Calculated properties

## Ba2SrAl3Ge3H3 [R3]
SCAN results
remark: doubtful: it includes the strain energy of another functional's geometry
ΔE_mix vs. P3m1 BaAlGeH and P3m1 SrAlGeH: 2.655 meV atom⁻¹